DFT results

r2SCAN gives a neutral sulfur vacancy in Zr6MnS2 (No. 157) (27-atom supercell) (remark: doubtful) a total magnetic moment per cell of 4.242 Bohr magnetons.

LDA gives the (110) surface of BaCaZn (P4/mmm) (8.2 Å film) a surface formation energy of 0.76 J/m2.

PET-OMat-S (machine-learned potential) predicts that the Ti3Ru2Pt(1 1 0) surface (No. 123) (6.6 Å thick) has a surface formation energy of 1.87 J/m2.

DD-r2SCANH predicts that a neutral selenium vacancy (next to 3 Cd and 1 Pb) in PbCd3SSe3 (No. 25) (32-atom supercell) has a computed largest energy gap near the Fermi level of 2.042 eV and a computed HOMO-LUMO gap of 2.042 eV.